At the DFT (r2SCAN) level, Sc2LaSe4 (space group Cmcm) shows an absorption of a small sphere in water (400 to 700 nm) of 2.4 μm²/μm³ and an absorption of a small sphere in water (700 to 1350 nm) of 9.6 μm²/μm³.

At the r2SCAN+rVV10 level, MnAg2SiSe4 (space group Pmn2_1) shows a field gradient Vzz (Si) of 0.36 ×10²¹ V/m² and a field gradient's asymmetry (Si) of 0.09.

According to DFT (r2SCAN), PtRuV2 (space group Cmmm) has a states at Fermi level with spin-orbit coupling of 0.58 per eV per atom and a cohesive energy with spin-orbit coupling of 5.59 eV/atom.

According to r2SCAN+rVV10 shifted to the HSE06 gap, UCs6S6 (space group R-3) has a refractive index at long wavelengths of 2.10, an electronic permittivity of 4.43, a refractive index at 589 nm of 2.27, a birefringence at long wavelengths of 0.033, a birefringence at 589 nm of 0.054 and an onset of direct absorption at 1 per μm of 2.75 eV.

At the DFT (r2SCAN) level, CrGa3Mg2S8 (space group R-3m) shows a field gradient Vzz (Mg) of 0.026 ×10²¹ V/m², a field gradient's asymmetry (Mg) of 0.00, a quadrupole coupling size (Mg) of 0.127 MHz, a highest NQR line (Mg) of 0.038 MHz, a field gradient Vzz (Ga) of -0.93 ×10²¹ V/m² and a field gradient's asymmetry (Ga) of 0.45.

According to DFT (r2SCAN), Np2MgBa3O9 (space group P-3m1) has a distance to the next valence band of its spin of 0.27 eV.

At the DFT (r2SCAN) level, Al2Au8Y (space group C2/m) shows a mean Bader charge (Y) of 1.89 e, a mean Bader charge (Au) of -0.70 e and a mean Bader charge (Al) of 1.87 e.

At the r2SCAN+U level, U3SrBa4O12 (space group C2) shows a distance to the next valence band of its spin of 0.33 eV and a distance to the valence top of the other spin of 2.60 eV.